LuNbO4 [I41/amd]
functional: PBE
E_form: -3.0 eV per atom

PtCo, (11-20) slab, t_film ≈ 8 Å, surface ∥ parent {110}_cubic, outermost Co → Ir
functional: optB88-vdW
magnetic moment: 0.8 Bohr magnetons per atom